DFT results

[r2SCAN+SOC] Y2HfPt3Si4 (space group P-4m2, tetragonal): DOS within ~0.4 eV of EF = 0.313 states/eV per atom
[DFT (PBEsol)] CaPd2In7 (space group I4/mmm, tetragonal), neutral In vacancy (5-fold site), 30-atom simulation cell: DOS within ~0.4 eV of EF = 0.412 states/eV per atom
[DFT (r2SCAN)] CaAu2Ge2 (space group I4/mmm), Al substituting for Ge, 1 in 10: DOS within ~0.4 eV of EF = 0.322 states/eV per atom
[r2SCAN+SOC] Pd3S (space group Cmcm, orthorhombic), Sb-on-Pd substitution (10-fold site), 2.08% Sb substitution (remark: doubtful: the average over energy may be far from the value at the Fermi level itself, and can even change the other way): DOS within ~0.4 eV of EF = 0.503 states/eV per atom
[DFT (PBEsol)] BaCaCuO3 (space group P-1, triclinic): DOS within ~0.4 eV of EF = 0.124 states/eV per atom
[AM05] W3MoO8 (space group Cm): DOS within ~0.4 eV of EF = 0.211 states/eV per atom
[r2SCAN+D3(BJ)] NbPtS2Se2 (space group Cm, monoclinic): DOS within ~0.4 eV of EF = 0.477 states/eV per atom
[TM] elemental manganese (space group P63/mmc, hexagonal): DOS within ~0.4 eV of EF = 1.368 states/eV per atom
[DFT (r2SCAN)] Ti5Ru8Al3 (space group P2/m, monoclinic), Zn-on-Al substitution (site 2 of 2), sublattice concentration 1/6: DOS within ~0.4 eV of EF = 0.433 states/eV per atom
[HSE06+D3(BJ)] hexagonal Sb2Te, Be-on-Sb substitution (site 1 of 3), sublattice concentration 1/24: DOS within ~0.4 eV of EF = 0.141 states/eV per atom
[vdW-DF2] Ni3CuAl2 (space group Cmmm, orthorhombic), neutral Ni vacancy (next to 6 Al, 2 Cu and 4 Ni), 36-atom simulation cell: DOS within ~0.4 eV of EF = 0.458 states/eV per atom
[DFT (r2SCAN)] Ti2Mo2Ru (space group I4/mmm), Mg substituting for Ti, 1 in 10: DOS within ~0.4 eV of EF = 0.626 states/eV per atom
[DFT-LDA] Zr5Ga2C3 (space group C2/m): DOS within ~0.4 eV of EF = 0.347 states/eV per atom
[DFT-LDA] RbPdCuF5 (space group Imma, orthorhombic): DOS within ~0.4 eV of EF = 0.588 states/eV per atom, largest on-site spin moment = 0.000 μ_B
[r2SCAN+D3(BJ)-ATM] Si11C (space group P-4m2, tetragonal): DOS within ~0.4 eV of EF = 0.044 states/eV per atom
[DFT (r2SCAN)] YZr2Pt9 (space group P4/mmm, tetragonal), Hf-on-Zr substitution, sublattice concentration 1/4: DOS within ~0.4 eV of EF = 0.346 states/eV per atom